Simulation summary

According to PET-MAD-S 1.6 (machine-learned potential), CaMg₅Se₆ in C2/m has a volume of 21.5 Å³/atom.